Computed values

Calculations on trigonal W2TiSi2C5 (space group P3m1) with PET-MAD-S 1.6 (machine-learned potential) (remark: without LO-TO splitting) yield a top zone-centre optical mode of 823 cm-1.

Calculations on trigonal In2GaTe2Se (space group P-3m1) with SevenNet-0 (machine-learned potential) (remark: without LO-TO splitting) yield a top zone-centre optical mode of 115 cm-1.

Calculations on tetragonal BaZn2AgGe (space group I4mm) with PBEsol (remark: without LO-TO splitting) yield a top zone-centre optical mode of 180 cm-1.

With PBEsol, we obtain for orthorhombic YCoIn2 (space group Cmcm) (remark: without LO-TO splitting) a top zone-centre optical mode of 206 cm-1.